Task: estimate the MS2 result for Nb$_3$SeS [Cmcm, orthorhombic] (remark: doubtful: it includes the strain energy of another functional's geometry).
Answer: formation energy -0.69 eV/atom